Crystal, Case, Functional, Remark, Result
amorphous GaZnO_x (Ga/Zn = 2/1), "Ga atom (bonded to 4 O; 2.37 Å from the defect) at interstitial H (charge +1; as a hydroxyl; nearest metals Ga at 2.4 Å, Zn at 2.5 Å, Ga at 2.5 Å, Ga at 2.6 Å and Zn at 3.3 Å)", LAK on r2SCAN geometries, such values missed their lab check; a learned potential made the glass, quadrupole coupling C_Q of ⁷¹Ga 18.3 MHz
amorphous InGaO_x (In/Ga = 1/5), "Ga atom (bonded to 5 O at 1.88 to 2.14 Å), pristine, quenched model 8", r2SCAN meta-GGA, such values missed their lab check; a learned potential made the glass, quadrupole coupling C_Q of ⁷¹Ga -15.3 MHz; field-gradient asymmetry η 0.45
amorphous GaZnO_x (Ga/Zn = 5/1), "Ga atom (bonded to 4 O at 1.84 to 1.88 Å) (the higher in coupling of 2 such), pristine, quenched model 3", HSE06 on r2SCAN geometries, such values missed their lab check; a learned potential made the glass, quadrupole coupling C_Q of ⁷¹Ga 25.4 MHz
amorphous InGaO_x (In/Ga = 1/2), "Ga atom (bonded to 4 O; 2.43 Å from the defect) at interstitial H (charge -1; as a hydroxyl; nearest metals Ga at 2.4 Å, Ga at 2.5 Å, Ga at 2.7 Å, Ga at 2.8 Å and In at 3.2 Å)", r2SCAN meta-GGA, "such values missed their lab check; a learned potential made the glass; it may ionize in a larger cell; metals trap two of the electrons, and in HSE06 such forms are almost never as stable as charge +1", quadrupole coupling C_Q of ⁷¹Ga 19.5 MHz; field-gradient asymmetry η 0.80
am-Ga₂O₃, "Ga atom (bonded to 4 O at 1.82 to 1.86 Å) (the higher in coupling of 2 such), pristine, quenched model 6", r2SCAN meta-GGA, such values missed their lab check; a learned potential made the glass, quadrupole coupling C_Q of ⁷¹Ga -10.1 MHz; field-gradient asymmetry η 0.27
"amorphous mixed oxide of indium, gallium and zinc in the atomic proportions 1:4:1", "Ga atom (bonded to 4 O; 2.92 Å from the defect) at an O vacancy (charge +2; the missing O was bonded to 1 In, 1 Ga and 1 Zn; nearest metals Ga at 2.4 Å, Zn at 2.6 Å, In at 2.6 Å, Ga at 2.8 Å and Ga at 2.9 Å)", HSE06 on r2SCAN geometries, such values missed their lab check; a learned potential made the glass, quadrupole coupling C_Q of ⁷¹Ga -26.0 MHz